Simulation summary

Within DFT (PBE), Ba2ZrTiO6 (Fm-3m) is found to have a mean electronic dielectric constant ε∞ of 5.655, a long-wavelength index of refraction (isotropic average) of 2.378 and a linear birefringence (e-ray index minus o-ray index) of 0.000.

Within DFT (r2SCAN), ordered PbS0.5Te0.5 (C2/m) (remark: doubtful) is found to have a directional harmonic mean hole mass ⟨1/mh*⟩⁻¹ of 0.129 m₀.